Simulation summary

[r2SCAN] monoclinic Sr2PaVS6 (P21/c, No. 14): energy above hull = 3 meV/atom, cohesive energy = 5.16 eV/atom, density = 4.56 g/cm³, formation energy with spin-orbit coupling = -1.928 eV/atom
[r2SCAN] cubic LuPdCuCd (F-43m, No. 216): electrons per atom (filled shells, Cu 3d) = 9.7, band centre from the Fermi level (filled shells, Cu 3d) = -3.10 eV, electrons per atom (filled shells, Cd 4d) = 9.9, band centre from the Fermi level (filled shells, Cd 4d) = -8.97 eV